{"formula": "cubic CTi2", "case": "point defect B_i", "xc": "r2SCAN", "B–host binding energy for a single guest atom [eV]": 0.86, "effective volume of one added boron atom [Å³]": 5.3, "change in the cell's net magnetic moment due to a single boron interstitial [Bohr magnetons]": 0.00}
{"formula": "L13 CuPt3", "case": "point defect B_i", "xc": "r2SCAN", "B–host binding energy for a single guest atom [eV]": 0.10, "effective volume of one added boron atom [Å³]": 10.1, "change in the cell's net magnetic moment due to a single boron interstitial [Bohr magnetons]": 0.00}
{"formula": "Ni7Si3", "sg": "C2/m", "case": "point defect B_i", "xc": "r2SCAN", "remark": "with the framework broken", "B–host binding energy for a single guest atom [eV]": -0.88}
{"formula": "AlHf2N MAX phase", "case": "point defect B_i", "xc": "r2SCAN", "B–host binding energy for a single guest atom [eV]": 0.05, "effective volume of one added boron atom [Å³]": -1.9, "change in the cell's net magnetic moment due to a single boron interstitial [Bohr magnetons]": 0.00}
{"formula": "YHf3N4", "sg": "P63/mmc", "case": "interstitial B", "xc": "r2SCAN", "remark": "with one N atom pushed out of its site", "B–host binding energy for a single guest atom [eV]": -2.83, "effective volume of one added boron atom [Å³]": 14.8}
{"formula": "VMoC", "sg": "P3m1", "case": "interstitial B", "xc": "r2SCAN", "remark": "with one C atom pushed out of its site", "B–host binding energy for a single guest atom [eV]": 0.00, "effective volume of one added boron atom [Å³]": 4.2}
{"formula": "BaAu2Zn3", "sg": "C2/m", "case": "interstitial B", "xc": "r2SCAN", "B–host binding energy for a single guest atom [eV]": -1.57, "effective volume of one added boron atom [Å³]": 17.5, "change in the cell's net magnetic moment due to a single boron interstitial [Bohr magnetons]": 0.00}
{"formula": "rock-salt CrN", "case": "point defect B_i", "xc": "r2SCAN", "B–host binding energy for a single guest atom [eV]": -4.06, "effective volume of one added boron atom [Å³]": 8.7, "change in the cell's net magnetic moment due to a single boron interstitial [Bohr magnetons]": 1.12}
{"formula": "Ru3Ta", "sg": "P-6m2", "case": "point defect B_i", "xc": "revTPSS", "B–host binding energy for a single guest atom [eV]": -0.04, "effective volume of one added boron atom [Å³]": 8.1, "change in the cell's net magnetic moment due to a single boron interstitial [Bohr magnetons]": 0.00}
{"formula": "As2Ni3Sc", "sg": "C2/m", "case": "point defect B_i", "xc": "r2SCAN", "B–host binding energy for a single guest atom [eV]": -0.82, "effective volume of one added boron atom [Å³]": 9.3, "change in the cell's net magnetic moment due to a single boron interstitial [Bohr magnetons]": 0.00}
{"formula": "Zr4N", "sg": "Cmce", "case": "interstitial B", "xc": "r2SCAN", "B–host binding energy for a single guest atom [eV]": 0.76, "effective volume of one added boron atom [Å³]": 7.4, "change in the cell's net magnetic moment due to a single boron interstitial [Bohr magnetons]": 0.00}
{"formula": "AsTi", "sg": "P63/mmc", "case": "point defect B_i", "xc": "r2SCAN", "B–host binding energy for a single guest atom [eV]": -2.12, "effective volume of one added boron atom [Å³]": 0.8, "change in the cell's net magnetic moment due to a single boron interstitial [Bohr magnetons]": 0.00}
{"formula": "C2Mo3", "sg": "R-3c", "case": "point defect B_i", "xc": "r2SCAN", "B–host binding energy for a single guest atom [eV]": -0.33, "effective volume of one added boron atom [Å³]": 4.7, "change in the cell's net magnetic moment due to a single boron interstitial [Bohr magnetons]": 0.00}
{"formula": "RuSi2", "sg": "Cmce", "case": "interstitial B", "xc": "r2SCAN", "remark": "may include the filling of a band", "B–host binding energy for a single guest atom [eV]": -3.37}
{"formula": "C2UZr", "sg": "R-3m", "case": "point defect B_i", "xc": "r2SCAN", "B–host binding energy for a single guest atom [eV]": -1.73, "effective volume of one added boron atom [Å³]": 5.4, "change in the cell's net magnetic moment due to a single boron interstitial [Bohr magnetons]": 2.5}
{"formula": "C4HfNb5", "sg": "C2/m", "case": "point defect B_i", "xc": "r2SCAN", "B–host binding energy for a single guest atom [eV]": 1.66, "effective volume of one added boron atom [Å³]": 5.1, "change in the cell's net magnetic moment due to a single boron interstitial [Bohr magnetons]": 0.00}
{"formula": "C2Zr3", "sg": "R-3m", "case": "point defect B_i", "xc": "r2SCAN", "remark": "for that concentration alone", "B–host binding energy for a single guest atom [eV]": 1.09}
{"formula": "CGa2V3", "sg": "P4132", "case": "point defect B_i", "xc": "r2SCAN", "B–host binding energy for a single guest atom [eV]": -2.03, "effective volume of one added boron atom [Å³]": 9.1, "change in the cell's net magnetic moment due to a single boron interstitial [Bohr magnetons]": 0.00}
{"formula": "Sc2Zn3Ga3", "sg": "Pmmm", "case": "interstitial B", "xc": "r2SCAN", "remark": "with the framework broken", "B–host binding energy for a single guest atom [eV]": -1.00}
{"formula": "Fe3Ga2", "sg": "R-3m", "case": "point defect B_i", "xc": "r2SCAN", "B–host binding energy for a single guest atom [eV]": -0.39, "effective volume of one added boron atom [Å³]": 10.2, "change in the cell's net magnetic moment due to a single boron interstitial [Bohr magnetons]": -0.98}
{"formula": "Pt3Ge4", "sg": "R-3m", "case": "interstitial B", "xc": "r2SCAN", "remark": "with the framework broken", "B–host binding energy for a single guest atom [eV]": -1.71}
{"formula": "TaW3", "sg": "Fm-3m", "case": "interstitial B", "xc": "r2SCAN", "B–host binding energy for a single guest atom [eV]": -1.55, "effective volume of one added boron atom [Å³]": 10.0, "change in the cell's net magnetic moment due to a single boron interstitial [Bohr magnetons]": 0.00}
{"formula": "Cu3OZr3", "sg": "Fd-3m", "case": "point defect B_i", "xc": "r2SCAN", "remark": "with a doubt in its output", "B–host binding energy for a single guest atom [eV]": 0.21}
{"formula": "InN2Sc3", "sg": "P63/mmc", "case": "point defect B_i", "xc": "r2SCAN", "B–host binding energy for a single guest atom [eV]": -1.77, "effective volume of one added boron atom [Å³]": 4.6, "change in the cell's net magnetic moment due to a single boron interstitial [Bohr magnetons]": 0.00}
{"formula": "Sr5La5CuNi4O20", "sg": "P1", "case": "interstitial B", "xc": "r2SCAN", "B–host binding energy for a single guest atom [eV]": 2.55, "effective volume of one added boron atom [Å³]": 28.0, "change in the cell's net magnetic moment due to a single boron interstitial [Bohr magnetons]": 3}
{"formula": "NZn3Zr3", "sg": "Fd-3m", "case": "point defect B_i", "xc": "r2SCAN", "B–host binding energy for a single guest atom [eV]": 0.51, "effective volume of one added boron atom [Å³]": 7.6, "change in the cell's net magnetic moment due to a single boron interstitial [Bohr magnetons]": 1.54}
{"formula": "Zr3Ta3N", "sg": "Fd-3m", "case": "interstitial B", "xc": "r2SCAN", "B–host binding energy for a single guest atom [eV]": -0.10, "effective volume of one added boron atom [Å³]": 7.9, "change in the cell's net magnetic moment due to a single boron interstitial [Bohr magnetons]": 0.00}
{"formula": "Ta3W", "sg": "Immm", "case": "point defect B_i", "xc": "r2SCAN", "remark": "sensitive to the k-mesh", "B–host binding energy for a single guest atom [eV]": -0.26}
{"formula": "α-O2Pb", "sg": "Pbcn", "case": "point defect B_i", "xc": "r2SCAN", "B–host binding energy for a single guest atom [eV]": 5.21, "effective volume of one added boron atom [Å³]": 28.1, "change in the cell's net magnetic moment due to a single boron interstitial [Bohr magnetons]": 0.00}
{"formula": "IrLaO3", "sg": "Pnma", "case": "point defect B_i", "xc": "r2SCAN", "B–host binding energy for a single guest atom [eV]": -0.79, "effective volume of one added boron atom [Å³]": 9.3, "change in the cell's net magnetic moment due to a single boron interstitial [Bohr magnetons]": 1}
{"formula": "C2SiV3", "sg": "P63/mmc", "case": "point defect B_i", "xc": "PBEsol", "B–host binding energy for a single guest atom [eV]": -1.34, "effective volume of one added boron atom [Å³]": 3.2, "change in the cell's net magnetic moment due to a single boron interstitial [Bohr magnetons]": 0.00}
{"formula": "GeIr", "sg": "Pnma", "case": "point defect B_i", "xc": "r2SCAN", "remark": "in a cell of 16 atoms", "B–host binding energy for a single guest atom [eV]": -0.36, "effective volume of one added boron atom [Å³]": 8.8}